ordered AlSb0.75As0.25 (space group P-43m, no. 215), point defect C_Sb, ordered alloy by r2SCAN+rVV10 with HSE06 band edges (remark: this method missed its lab check) → highest stable charge 0.00 e, lowest stable charge -1 e
Bi3SbTe6 (space group R-3m), N on Te's site, an ordered alloy, on the 6c site with 3 Bi neighbours at a mean 3.07 Å by DD-RSH-CAM (remark: a lower state may be missing; this method missed its lab check) → highest stable charge 0.00 e, lowest stable charge -1 e
InSb-I, point defect Li_i by DFT-HSE06 (remark: a lower state may be missing; this method missed its lab check) → highest stable charge 1 e, lowest stable charge 0.00 e
cubic Sc2O3 (space group Ia-3), Re on Sc's site, on the 8a site with 6 O neighbours at a mean 2.12 Å by r2SCAN with HSE06 band edges → highest stable charge 4 e, lowest stable charge -2 e